Within PBEsol+DMFT, TiPb2S3Se3 (P3m1) (in the Sn2TiS3Se3 lattice) is found to have a largest lasting moment of a d shell in the paramagnet of 0.042 μB, a largest instantaneous moment of a d shell of 1.434 μB and a mass enhancement of the quasiparticles of 1.007.